{"formula": "MoSSe", "sg": "P6₃mc, no. 186", "case": "ultrathin sheet, 3-layer slab", "xc": "r2SCAN+rVV10", "remark": "doubtful", "E_vac − E_VBM [eV]": 4.06}
{"formula": "ordered Ge₀.₅Si₀.₅O₂", "sg": "Pmn2₁, no. 31", "xc": "PBE", "calculated minimum vertical band gap [eV]": 2.922}